DFT results

orthorhombic Cl1 O2 Rb1 (No. 63), +1% biaxial strain parallel to (001), zero out-of-plane strain; r2SCAN (remark: without LO-TO splitting); highest Γ-point phonon frequency: 828 cm⁻¹
TeSe2 (C2/m), +2% uniaxial strain along [001]; optB86b-vdW (remark: doubtful: it relaxed to a cell whose proportions differ from the given one's by over 8%; without LO-TO splitting); highest Γ-point phonon frequency: 164 cm⁻¹
tetragonal ordered Hf0.25Zr0.75O2 (No. 121); PBEsol (remark: without LO-TO splitting); highest Γ-point phonon frequency: 691 cm⁻¹
monoclinic Cl4 F2 Rb2 Si1 (No. 12); r2SCAN (remark: without LO-TO splitting); highest Γ-point phonon frequency: 841 cm⁻¹
tetragonal silver gallium iodide AgGaI4 (No. 82), pressurized to 3 GPa; PBEsol (remark: without LO-TO splitting); highest Γ-point phonon frequency: 224 cm⁻¹
hexagonal YPd2Al3 intermetallic (No. 191); PET-OMAD-S (machine-learned potential) (remark: without LO-TO splitting); highest Γ-point phonon frequency: 450 cm⁻¹
rhombohedral barium scandium bismuth oxide Ba2ScBiO6 (No. 148), biaxially strained by +2% in the (0001) plane; HSE06 (remark: without LO-TO splitting); highest Γ-point phonon frequency: 700 cm⁻¹
YZnSn2 (P4/nmm), +1% biaxial strain in the (001) plane, other dimensions held; MACE-MPA-0 (machine-learned potential) (remark: without LO-TO splitting); highest Γ-point phonon frequency: 160 cm⁻¹
K2Li2PtO4 (C2/m); r2SCAN+D3(BJ)-ATM (remark: without LO-TO splitting); highest Γ-point phonon frequency: 721 cm⁻¹
tetragonal Lu2PdAg intermetallic (No. 123); r2SCAN (remark: without LO-TO splitting); highest Γ-point phonon frequency: 129 cm⁻¹
tetragonal barium copper oxide BaCu2O2 (No. 141), pressurized to 9 GPa; r2SCAN (remark: without LO-TO splitting); highest Γ-point phonon frequency: 643 cm⁻¹
hexagonal tungsten molybdenum nitride W5MoN6 (No. 187); PBEsol (remark: without LO-TO splitting); highest Γ-point phonon frequency: 490 cm⁻¹
trigonal Al2 As1 Ga2 Sb3 (No. 156), biaxially strained by -2% in the (11-20) plane; PET-MAD-S 1.6 (machine-learned potential) (remark: without LO-TO splitting); highest Γ-point phonon frequency: 345 cm⁻¹
rhombohedral Hg3 Mg2 S4 Te1 (No. 160); r2SCAN (remark: without LO-TO splitting); highest Γ-point phonon frequency: 361 cm⁻¹
BeZnPbTe3 (Cc), on the lattice of BeZnCdTe3; PBEsol (remark: without LO-TO splitting); highest Γ-point phonon frequency: 498 cm⁻¹
tetragonal Cd1 Cl2 F2 Rb2 (No. 139), pressurized to 1.5 GPa; HSE06 (remark: without LO-TO splitting); highest Γ-point phonon frequency: 323 cm⁻¹